DFT results

When a neutral Si vacancy (next to 1 Mo, 5 Si and 4 W) in W2MoSi6 (C222) (36-atom cell, from the pure elements) is calculated with DFT-PBEsol, the formation enthalpy is 1.37 eV.

When a neutral C vacancy (next to 2 Ta and 4 Ti) in TiTaC (Imma) (24-atom cell, from the pure elements) is calculated with PET-OMAD-S (machine-learned potential), the formation enthalpy is 2.81 eV.

When a neutral Sb vacancy (site 1 of 2) in Ga2AsSb (R3m) (32-atom cell, from the pure elements) is calculated with PET-OMAD-S (machine-learned potential), the formation enthalpy is 2.33 eV.

We ran PBE+D3(BJ) on a neutral sulfur antisite on the selenium site in a sheet of TlGaSSe (36-atom supercell, referenced to the pure elements) (remark: doubtful: it includes the strain energy of another functional's geometry) and found that its formation enthalpy is -0.24 eV.